Calculated properties

With r²SCAN+rVV10, we obtain for 2D NbOBr2 (monolayer, NbOI2 prototype) (relaxed from an initially polar configuration at a biaxial strain of -1%) (remark: not checked against measurements) a closest Nb–O contact around 6-coordinate Nb of 1.85 Å, a max. Nb-O distance (Nb CN = 6) of 1.98 Å, a closest Nb–Br contact around 6-coordinate Nb of 2.59 Å and a max. Nb-Br distance (Nb CN = 6) of 2.67 Å.